DFT results

- rhombohedral Sb, (101̄0) in-plane biaxial strain of -2.25%: DFT-PBEsol (remark: doubtful) maximum first-shell bond length around antimony 3.255 Å